We ran r²SCAN on a Zn atom (bonded to 3 O; 2.92 Å from the defect) at an O vacancy holding one H (charge +1; as H on metal; the missing O was bonded to 1 Ga and 2 Zn; nearest metals Ga at 1.9 Å, Zn at 2.0 Å, Zn at 2.6 Å, Zn at 2.8 Å and Zn at 2.9 Å) in amorphous Ga-Zn oxide (Ga:Zn = 1:5) (remark: not checked against measurements; a learned potential made the glass; includes a lasting rearrangement of the glass; without the cell's charged background, about 0.2 eV higher per unit of positive charge; with the core hole its sign may differ) and found that its initial-state ΔBE(Zn 1s) vs. the Zn mean in the defect-free film is 1.34 eV and its initial-state chemical shift of the Zn 1s XPS binding energy from the same atom's defect-free value is 0.09 eV. When a C atom (bonded to 3 H and C; one of 4 alike) of intact adsorbed SiH3(NiPr2) on pristine α-Al₂O₃(0001) (θ = 0.73 nm⁻²) is calculated with HSE06 ΔSCF on r2SCAN+rVV10 geometries (remark: not checked against measurements; at best metastable, as a reacted form is lower), the C 1s core-electron binding energy shift (ΔCEBE) relative to C bound to 3 H and C in an isolated SiH₃(NiPr₂) molecule is -0.50 eV.